Compound & System & Theory & Remark & Segregation energy from a substitutional site in bulk WSi2 (negative if bound) (most stable site) [eV] \\
\hline
C substituting for Si at the (211) twin boundary in C11b WSi2 & one solute atom per 0.85 nm² & PBEsol & not checked against measurements & -1.88 \\